Calculated properties

ScSiGeNbO8 [I-4m2, tetragonal] was studied in LDA, where its mixing energy relative to ScSi2NbO8 and ScGe2NbO8 in the I-4m2 structure equals 6.724 meV/atom, its directionally averaged hole effective mass (harmonic mean) equals 2.872 mₑ, its modulus of rigidity (Hill average) equals 95.72 GPa, its aggregate Young's modulus Y (VRH) equals 251.9 GPa, its second-order elastic constant C11 equals 399.6 GPa and its second-order elastic constant C12 equals 95.79 GPa.